r²SCAN+rVV10//rev-vdW-DF2 run on decomposition Al(C2H5)2I* → Al(C2H5)2* + I* over Al-terminated γ-TiAl(110) (remark: the same calculation in rev-vdW-DF2 missed its lab check; no saddle was found on the path; the slab's lower magnetic state isn't used; a reactant or product has no intact minimum; further bonds break past the saddle) finished: forward barrier on the proposed reaction coordinate, measured from the adsorbed reactant = 0.00 eV, highest energy on the proposed pathway, relative to the vapor-phase reactant = -1.63 eV
r²SCAN+rVV10//rev-vdW-DF2 run on reaction ScCp3* → ScCp2* + (Cp)* on Al/Sc-terminated Al3Sc(111) (remark: the same calculation in rev-vdW-DF2 missed its lab check; no saddle, as the path falls straight to the products) finished: forward barrier on the proposed reaction coordinate, measured from the adsorbed reactant = 0.10 eV, highest energy on the proposed pathway, relative to the vapor-phase reactant = -1.38 eV
optB88-vdW//rev-vdW-DF2 run on elementary step Ni(PF3)4* → Ni(PF3)3* + PF3* on Ni-terminated δ-phase Ni2Si(100) (b < a < c setting) (remark: the same calculation in rev-vdW-DF2 missed its lab check; the barrier may be too low, as DFT didn't follow the whole path; no saddle, as the path falls straight to the products; a reactant or product has no intact minimum) finished: forward barrier on the proposed reaction coordinate, measured from the adsorbed reactant = 0.05 eV, highest energy on the proposed pathway, relative to the vapor-phase reactant = -0.75 eV
rev-vdW-DF2 run on RuH(PF2)2* → Ru(PF2)2* + H* on Ru(0001) (remark: this method missed its lab check; no saddle, as the path falls straight to the products; the top lies below the separated reactants or products) finished: forward barrier on the proposed reaction coordinate, measured from the adsorbed reactant = -0.03 eV
optB88-vdW//rev-vdW-DF2 run on Al(CH3)F2* → AlF2* + CH3* on Al/Co-terminated CoAl(110) (remark: the same calculation in rev-vdW-DF2 missed its lab check; no saddle, as the path falls straight to the products) finished: forward barrier on the proposed reaction coordinate, measured from the adsorbed reactant = 0.29 eV, highest energy on the proposed pathway, relative to the vapor-phase reactant = -1.46 eV
rev-vdW-DF2 run on surface reaction P2_ads → 2 P_ads at the Al/Ir-terminated (110) surface of IrAl (remark: this method missed its lab check; an adsorbate's atoms are at most weakly bonded to each other; no saddle, and the path may rise further) finished: forward barrier on the proposed reaction coordinate, measured from the adsorbed reactant = 0.05 eV
r²SCAN+rVV10//rev-vdW-DF2 run on reaction AlH(acac)* → Al(acac)* + H* on Mo(110), acac: acetylacetonate (remark: the same calculation in rev-vdW-DF2 missed its lab check; no saddle, as the path falls straight to the products) finished: forward barrier on the proposed reaction coordinate, measured from the adsorbed reactant = 0.10 eV
r²SCAN+rVV10//rev-vdW-DF2 run on dissociation of SiHCH3* into SiCH3* and H* on Si-terminated hexagonal MoSi2(10-11) (remark: the same calculation in rev-vdW-DF2 missed its lab check; no saddle was found on the path) finished: forward barrier on the proposed reaction coordinate, measured from the adsorbed reactant = 0.01 eV
r²SCAN+rVV10//rev-vdW-DF2 run on the reaction RhCl2* → RhCl* + Cl* on Rh(111) precovered with 9.9 O per nm², 1.01 nm² cell (remark: the same calculation in rev-vdW-DF2 missed its lab check on clean surfaces' barriers; the layer rearranges into a higher form than its reference, and a lower one may exist; the barrier may be too high, as the path starts above the reactants' lowest state; the search may have missed a lower arrangement of the layer; no saddle, and the path may rise further; the slab's lower magnetic state isn't used) finished: forward barrier on the proposed reaction coordinate, measured from the adsorbed reactant = 0.72 eV, maximum of the proposed path's energy profile (separately adsorbed products set to zero) = 0.08 eV
r²SCAN+rVV10//rev-vdW-DF2 run on reaction Al(N(CH3)2)(CH3)2* → Al(N(CH3)2)(CH3)* + CH3* on Al-terminated Al3Ta(110) (remark: the same calculation in rev-vdW-DF2 missed its lab check; an earlier saddle may be higher; no saddle was found on the path; the top lies below the separated reactants or products) finished: forward barrier on the proposed reaction coordinate, measured from the adsorbed reactant = 0.01 eV, highest energy on the proposed pathway, relative to the vapor-phase reactant = -2.18 eV
rev-vdW-DF2 run on reaction Ni(dmap)* → Ni* + dmap* on Ni(111), dmap: 1-dimethylamino-2-propoxide (remark: this method missed its lab check; close to its periodic image, so may depend on the cell's size; no saddle, as the path falls straight to the products) finished: forward barrier on the proposed reaction coordinate, measured from the adsorbed reactant = 0.76 eV
RPBE//rev-vdW-DF2 run on the reaction IrH(PF3)4* → IrH(PF3)3* + PF3* on Ir(111) (remark: no saddle, as the path falls straight to the products; further bonds break past the saddle; the reactant is unbound in this method, so this means little) finished: forward barrier on the proposed reaction coordinate, measured from the adsorbed reactant = 1.04 eV